Computed values

r²SCAN run on Nb2CSSe, neutral Se-site vacancy (VSe) in a sheet, 35-atom supercell (remark: doubtful) finished: workfunction = 5.2 eV
GGA-PBEsol run on Sr2Pd5AuGa2 (P4mm) finished: density of states within about 0.4 eV of the Fermi energy = 0.353 states/eV per atom